DFT results

D03 Fe3Ga | r2SCAN meta-GGA | magnetic moment at the Ga site: -0.09 Bohr magnetons